First-principles data

LDA gives orthorhombic Co6PdCu (Pmm2, orthorhombic) a net magnetization of 1.2 Bohr magnetons per atom. PBEsol predicts that hexagonal Gd2O3 (P-3m1, trigonal) (+5.4% shear strain between [11-20] and [1-100]) has a net magnetization of 2.8 Bohr magnetons per atom. HISS gives orthorhombic Cr2TaNbC4 (Cmmm, orthorhombic) a net magnetization of 0.7 Bohr magnetons per atom. HSE06 gives orthorhombic Fe2Co3PtNi2 (Pmm2, orthorhombic) (remark: doubtful: it relaxed to a cell whose proportions differ from the given one's by over 8%) a net magnetization of 1.8 Bohr magnetons per atom. PBE0 gives monoclinic Fe2P2O7 (C2/m, monoclinic) (+1% uniaxial strain along [010]) a net magnetization of 0.7 Bohr magnetons per atom. BLYP gives monoclinic CrRh2Te4 (C2/m, monoclinic) a net magnetization of 0.5 Bohr magnetons per atom. B3LYP predicts that rhombohedral SrVF6 (R-3m, rhombohedral) (spins ferromagnetic) has a net magnetization of 0.1 Bohr magnetons per atom. WC gives hexagonal MnNi6Zn (P-6m2, hexagonal) a net magnetization of 0.7 Bohr magnetons per atom.